Calculated properties

At the r²SCAN+rVV10 level, tetragonal Li$_4$Sb (lithium antimonide) [#87] shows an average volume per atom of 17.9 A^3/atom.
According to DFT (r2SCAN), NbRuBe [Pmma] has a theoretical density of 8.65 g/cm³, a decomposition energy (negative if stable) of 19 meV atom⁻¹, a cohesive energy (E$_{coh}$) of 5.97 eV/atom and an electronic density of states at the Fermi level N(E$_F$) of 0.29 per eV per atom.
According to harmonic phonons (r²SCAN, with PBEsol+U's Born charges), rhombohedral CuAl$_3$O$_6$ (copper aluminum oxide) [#148] has a r2SCAN-calculated lowest optical vibrational frequency at Γ (minus sign for imaginary modes) of 189 cm-1, a max. phonon frequency at q = 0 (r2SCAN, without NAC) of 783 cm-1, a lowest r2SCAN vibrational frequency among modes that double the unit cell (negative for an imaginary mode) of 96 cm-1, a largest-magnitude imaginary frequency in the r2SCAN phonon spectrum (shown as negative, 0 if none) of 0 cm-1, a highest frequency in the r²SCAN phonon dispersion of 821 cm-1 and an average phonon frequency (r2SCAN) of 465 cm-1.
At the DFT (r2SCAN) level, tetragonal GaAl$_2$N$_3$ (gallium aluminum nitride) [#119] shows a magnetic moment of 0.00 μB per atom.
At the r²SCANh level, Y7Sc4AsN12 [P3m1] shows a theoretical density of 5.37 g/cm³ and a decomposition energy (negative if stable) of 133 meV atom⁻¹.
According to r²SCAN+rVV10, LiIn4Al3As6Te2 [P-4m2] has a G of 24 GPa and a Young modulus of 63 GPa.
At the DFT (r2SCAN) level, H in an interstitial position (H$_{i}$) in orthorhombic Zr$_3$Ir$_3$SiP$_2$ [#62] shows a binding energy of a single interstitial H atom of -0.13 eV, a volume change on inserting one H atom of 1.6 Å3 and a change in total cell magnetisation on addition of one hydrogen atom of 0.00 Bohr magnetons.
According to DFT (r2SCAN), the (100) surface of monoclinic CoSb2 [P21/c] (no spin) has a surface energy σ of 0.90 J/m^2.
At the DFT (r2SCAN) level, cubic Li$_3$Mn$_3$O$_8$ (lithium manganese oxide) [#212] shows a formation energy from the elements of -2.07 eV/atom.
At the r²SCAN+rVV10 level, orthorhombic VO$_2$Cl (vanadium dioxide chloride) [#46] shows an average volume per atom of 15.6 A^3/atom.
According to DFT (r2SCAN), triclinic Ag$_8$InAl$_6$TcF$_{32}$ [#2] (remark: the magnetic order is undecided) has a magnetic moment of 0.04 μB per atom.
At the r²SCAN+rVV10 level, trigonal Hg$_3$IrBr$_9$ (mercury iridium bromide) [#147] shows a formation energy from the elements of -0.48 eV/atom.